r2SCAN+rVV10 run on a free-standing (101) film of 8 cation layers cut from polar orthorhombic (Pca21) ZrO2, polar axis c, with 3 NH3 taken up on each face per 37 Å² cell (remark: not checked against measurements; it may have no barrier to the lower form; sensitive to the arrangement of H; only metastable) finished: ΔE_vac (P+ surface minus P− surface) = -1.19 eV
r2SCAN+rVV10 run on Pca2_1 Hf0.5Zr0.5O2 (001) slab in vacuum (6 cation layers), polar axis c, Hf and Zr in alternate planes, with 1 × (O replaced by N on the positive face and H⁺ added on the negative face) per 26 Å² cell (remark: not checked against measurements; sensitive to the arrangement of H) finished: ΔE_vac (P+ surface minus P− surface) = 1.36 eV
HSE06 on r2SCAN+rVV10 geometries run on Pca2_1 HfO2 (011) slab in vacuum (5 cation layers), bulk P ∥ c, clean slab (remark: not checked against measurements; it may have no barrier to the lower form; only metastable) finished: ΔE_vac (P+ surface minus P− surface) = -1.65 eV
PBEsol on r2SCAN+rVV10 geometries run on a free-standing (0001) film of 6 cation layers cut from wurtzite (P63mc) GaN, 2×2 cell, with 3 × (OH⁻ added on the positive face and H⁺ added on the negative face) per 35 Å² cell (remark: not checked against measurements; sensitive to the arrangement of H) finished: ΔE_vac (P+ surface minus P− surface) = 0.85 eV